{"compound": "VReS3Se", "space_group": "P3m1", "method": "PBE+D3(BJ)", "crystal density [g/cm^3]": 6.598, "mean nearest-neighbour distance [Å]": 2.385, "length of lattice vector a [Å]": 3.206, "lattice constant c [Å]": 11.66, "average V-site bond length (6 nearest neighbors) [Å]": 2.405}